Calculated properties

Task: estimate the r2SCAN+rVV10 result for CaFe2S4 (P-3m1).
Answer: largest atom-resolved magnetic moment 3.47 Bohr magnetons, magnetization 0.00 T and energy gain of the FM state over the most stable alternative spin configuration -321.2 meV per magnetic atom

Q: What does r2SCAN meta-GGA give for Th7Hf3O20 (P1)?
A: The calculated E_gap is 5.11 eV.

Q: What does r2SCAN+rVV10 give for Er(OH)Se (Pnma)?
A: The density is 6.85 g/cm^3 and the formation energy with respect to competing phases is -15 meV/atom.

Q: What does r2SCAN meta-GGA give for Sr2MoOS3 (P1)?
A: The calculated minimum direct band gap is 0.35 eV.

Q: What does r2SCAN meta-GGA give for MgRu5 (C2/m)?
A: The magnetic moment is 0.00 μB/atom.

Q: What does r2SCAN meta-GGA give for YZrNi2Si2 (Pmn21)?
A: The elastic shear modulus is 78 GPa and the Young's modulus E is 198 GPa.

Q: What does r2SCAN+rVV10 give for YAu3P2 (Cm)?
A: The magnetic moment is 0.00 μB/atom.

Q: What does r2SCAN meta-GGA give for Ba2AsN3 (Cmcm)?
A: The calculated E_gap is 1.95 eV.